DFT results

MgLa2Al7 (P-4m2, No. 115), lead dopant on an aluminum site (site 2 of 5), substituted fraction x = 1/28 by PBEsol -> substitutional energy 0.9 eV
stannite-type Cu2HgSiTe4, tin dopant on a tellurium site, substituted fraction x = 1/16 by r2SCAN+rVV10 -> substitutional energy 1.5 eV
zircon-type ScVO4 (I41/amd), Pt substituting for Sc, 1 in 6 by r2SCAN -> substitutional energy 11.0 eV
Sr2ScTaO6 (C2/m, No. 12), niobium dopant on a tantalum site, substituted fraction x = 1/4 by PBEsol -> substitutional energy 0.7 eV
ScFe6Sn6 (P6/mmm, No. 191), zinc dopant on a tin site (site 3 of 3), substituted fraction x = 1/18 by SevenNet-l3i5 (machine-learned potential) -> substitutional energy 0.3 eV
BaNb7O9 (P4/mmm, No. 123), zinc dopant on a niobium site (site 3 of 3), substituted fraction x = 1/14 by MACE-MPA-0 (machine-learned potential) -> substitutional energy 2.4 eV
Mo4GaSe8 (F-43m), Fe substituting for Ga, 1 in 4 by r2SCAN+rVV10 -> substitutional energy 1.2 eV
La3SnO2 (I4/mmm, No. 139), nitrogen dopant on an oxygen site, substituted fraction x = 1/10 by HSE06 -> substitutional energy 2.7 eV